DFT results

Crystal	System	Method	Remark	Out-of-plane electric field in the film (negative if it opposes the polarization) [MV/cm]
shorted metal-ferroelectric-metal structure of Pca2_1 Hf0.5Zr0.5O2(001) with Mo(110) as top and bottom electrodes	8 cation planes, ordered alloy film, bcc Mo strained in-plane to the film, monodomain with abrupt interfaces, P from cubic fluorite, top electrode's first atomic layer swapped entirely for W, up-polarized (toward the top interface)	PBEsol on r2SCAN+rVV10 geometries	not checked against measurements	2.3
shorted metal-ferroelectric-metal structure of Pca2_1 Hf0.5Zr0.5O2(001) with W(110) as top and bottom electrodes	8 cation planes thick, ordered alloy, bcc W strained to fit the film, abrupt single-domain model, polarization counted from cubic fluorite, with 1/2 O removed and 1/2 F added for each outermost cation at its top interface, polarized toward the top interface	r2SCAN+rVV10	not checked against measurements	2.0